{"compound": "low quartz (SiO₂)", "system": "B atom occupying a Si lattice site paired with the K interstitial, charge 0, C1 symmetry, local vibrational mode: the highest of 2, in a phonon gap", "method": "DFT-r2SCAN", "remark": "its lab check passed, but had no case like this; the structure may be metastable in r2SCAN", "harm. freq. [cm-1]": 969, "mode wavenumber in the harmonic approximation (defect B as B-10 rather than B-11) [cm-1]": 980}